* monoclinic HfO2, Co-on-Hf substitution, charge 0, spin 5/2, about C1 symmetry, nucleus: O with 3 Hf at 2.13 to 2.25 Å and 1 Co at 2.14 Å, 2.14 Å from the atom with the most spin: DD-PBE0 on HSE06 geometries (remark: a lower, rearranged state exists) Fermi contact hyperfine coupling a_iso of ¹⁷O -8.48 MHz, anisotropic ¹⁷O hyperfine coupling constant b (A∥ = a + 2b) -2.53 MHz, ¹⁷O quadrupolar coupling constant CQ -1.46 MHz, local spin population from Voronoi analysis 0.078 electrons
* 4H-SiC in P63mc, O on C's site next to interstitial O, 4H polytype, charge +1, spin 1/2, on the hexagonal site of C, about Cs symmetry, nucleus: O with 1 C at 1.43 Å and 1 Si at 1.59 Å, part of the defect, 2.39 Å from the atom with the most spin: DD-PBE0 on HSE06 geometries (remark: this charge is never the stable one) Fermi contact hyperfine coupling a_iso of ¹⁷O -32.0 MHz, anisotropic ¹⁷O hyperfine coupling constant b (A∥ = a + 2b) -3.35 MHz, ¹⁷O quadrupolar coupling constant CQ -8.22 MHz, local spin population from Voronoi analysis 0.029 electrons